First-principles data

According to ωB97X-D3(BJ), gaseous BH2(OiPr) (name: isopropoxyborane) has a boron–hydrogen distance (centre to ligand) of 1.200 Å, a r(B-O) of 1.342 Å, an angle H-B-H of 122 degrees, a θ_min(H–B–O) of 117 degrees and a ∠(H–B–O)_max of 120 degrees.